Calculated properties

## PdAuO2 (space group P63/mmc), neutral Pd-on-Au antisite, 32-atom cell
r²SCAN results
average outward displacement of the defect's nearest neighbors: -0.024 Å
maximum host-atom displacement Δr_max: 0.024 Å

## AlFeIrNb (space group No. 216), neutral vacancy on the Nb sublattice, supercell of 32 atoms
GGA-PBEsol results
average outward displacement of the defect's nearest neighbors: 0.047 Å
maximum host-atom displacement Δr_max: 0.086 Å